Task: estimate the transition-state theory with Eckart tunneling on PBE0-D3(BJ)//ωB97X-D3(BJ) result for the gas-phase reaction Si(CH3)3(NHSi(CH3)3) + Si(OH)(OSiH3)3 → Si(CH3)3(OSi(OSiH3)3) + Si(CH3)3(NH2) (second reactant: a molecular model of a lone silanol; surface modeled: silica) (remark: not checked against measurements).
Answer: log₁₀ of the rate coefficient in cm³ molecule⁻¹ s⁻¹ at 100 °C in the high-pressure limit -25.8, log₁₀ of the rate coefficient in cm³ molecule⁻¹ s⁻¹ at 200 °C in the high-pressure limit -24.3, log₁₀ of the rate coefficient in cm³ molecule⁻¹ s⁻¹ at 300 °C in the high-pressure limit -23.3 and log₁₀ of the rate coefficient in cm³ molecule⁻¹ s⁻¹ at 400 °C in the high-pressure limit -22.6